Calculations on In$_4$AsP$_3$ (thickness 0.5 µm, doping 5e16 cm⁻³) with golden-rule ionisation rates on PBE orbitals with energies matched to HSE06 yield an electrons' ionisation threshold of 3.53 eV.